First-principles data

| Formula | Space group | Case | Theory | Remark | Result |
|---|---|---|---|---|---|
| Pb₂Si | P3m1, trigonal | - | r2SCAN | - | electronic DOS in a window of about ±0.2 eV centered on the Fermi energy 0.188 states/eV per atom |
| BeCd₅Te₆ | R3, rhombohedral | - | r2SCAN | - | ε(0) 10.4 |
| SrAuO₂ | R3̄m, rhombohedral | - | HSE06 | - | average volume per atom 20.0 Å^3/atom |
| Ga2AlBN4 | P-42m | - | LDA | - | formation energy from the elements -0.96 eV per atom |
| KLaIn2I5Cl | P1 | - | PET-MAD-S 1.6 (machine-learned potential) | - | average volume per atom 46.3 Å^3/atom |
| Ba2Sb | Fm-3m | - | rev-vdW-DF2 | - | computed band gap 0.00 eV |
| zinc-blende SiGe | F4̄3m, cubic | - | PET-OMAD-S (machine-learned potential) | - | average volume per atom 21.2 Å^3/atom |
| TiNiGe | P4/nmm, tetragonal | - | r2SCAN | doubtful | bulk resistivity at room temperature 43.1 μΩ cm |
| CaPdH₆ | R3̄m, rhombohedral | - | HSE06 | - | computed direct gap Eg,dir 3.561 eV |
| V₃Al | P4/mmm, tetragonal | - | AM05 | - | average volume per atom 13.5 Å^3/atom |
| BeHgS₂ | R3m, rhombohedral | - | r2SCAN | - | mass density 5.768 g/cm3; nearest-neighbor distance averaged over all atoms 2.202 Å; length of lattice vector a 3.755 Å; length of lattice vector c 19.36 Å; average distance from the Be site to its 5 nearest neighbors 2.514 Å |
| gamma titanium monoaluminide | - | - | SCAN | - | electronic DOS in a window of about ±0.2 eV centered on the Fermi energy 0.778 states/eV per atom; ⟨vF⟩ 4.099 10⁵ m/s |
| Pb₂MgS₃ | P3̄m1, trigonal | on the lattice of Pb2CdS3 | DD-r2SCANH | - | computed direct gap Eg,dir 1.647 eV |
| CsRb2Au3Sb2 | R-3m | - | PET-OMAD-S+D3(BJ) (machine-learned potential) | - | modulus of rigidity (Hill average) 11.01 GPa; Young's modulus (Voigt–Reuss–Hill average) 29.08 GPa; C11 38.77 GPa; C12 19.48 GPa; C13 18.89 GPa; C33 52.12 GPa |
| MgCdSe₂ | P4̄m2, tetragonal | - | r2SCAN | - | length of lattice vector a 4.279 Å; length of lattice vector c 6.007 Å; mass density 4.449 g/cm3; nearest-neighbor distance averaged over all atoms 2.594 Å; minimum first-shell coordination distance d_min of Se 2.573 Å; maximum distance from Se to its first-shell neighbors 2.656 Å |
| CsAcTeSe | R3m, rhombohedral | +0.5% uniaxial strain along [11-20] | PBEsol | - | lowest zone-centre optic mode frequency (negative when imaginary) 46.65 cm⁻¹; mean electronic dielectric constant ε∞ 5.536; long-wavelength index of refraction (isotropic average) 2.353 |